Calculated properties

| formula | system | theory | remark | result |
|---|---|---|---|---|
| out-diffusion of fluorine at the C54-TiSi2(111) surface with Si termination | axes a < b < c, the most weakly bound atom of an adsorbed layer of 10.3 F atoms/nm² (7 per cell), with the others left on the surface, from its most stable site up to 2.15 Å deep to that on the surface | r2SCAN+rVV10 + harmonic transition-state theory on rescaled rev-vdW-DF2 geometries and vibrations | not checked against measurements; the clean surface is partly reconstructed; the layer reconstructs the surface, and other reconstructions may be lower; a whole plane shifted sideways, so it may depend on the slab's size; the saddle leads to a state with a displaced host atom | log₁₀ rate constant (s⁻¹) at 200 °C 9.4; log₁₀ rate constant (s⁻¹) at 300 °C 10.0; log₁₀ rate constant (s⁻¹) at 400 °C 10.5 |
| outward diffusion of H at the Al/Rh-terminated RhAl(110) surface | the most weakly bound atom of an adsorbed layer of 10.6 H atoms/nm² (8 per cell), with the others left on the surface, from its most stable site up to 2.15 Å deep to that on the surface, no tunneling | RPBE + harmonic transition-state theory on rescaled rev-vdW-DF2 geometries and vibrations | not checked against measurements; rough, as the saddle is mainly a motion of other atoms | log₁₀ rate constant (s⁻¹) at 200 °C 13.0; log₁₀ rate constant (s⁻¹) at 300 °C 13.1; log₁₀ rate constant (s⁻¹) at 400 °C 13.1 |
| gas-phase reaction SiBr3N(CH3)2 → CH3NCH2 + SiHBr3 | - | transition-state theory on PBE0-D3(BJ) with Lindemann falloff | the same calculation in ωB97M-V missed its lab check on main-group rates | log10 k (s⁻¹) at 300 °C in 100 Pa N2 -14.2 |
| Si22C22O33H66 model of organosilicate glass (SiCOH) with a methyl-to-silicon ratio of 1 | reaction Si-O + HCl → Si-Cl + H-O of one molecule with one Si-O bond, at one 1.63 Å bond picked as typical, with the attacked Si bonded to 3 O and 1 C, and the leaving O to 2 Si at an angle of 133° to the bond | transition-state theory on r2SCAN+rVV10 | not checked against measurements; the glass is a bond-switching model; may be several orders of magnitude too high; rough, as the saddle's unstable mode wasn't resolved; no tunnelling or back reaction | lg k at 25 °C (rate constant k in s⁻¹, reactant molecule already beside the bond) -10.1; reaction rate per bond at 25 °C in equilibrium with a gas reservoir at 1 bar (log10 of the value in s⁻¹) -17.1 |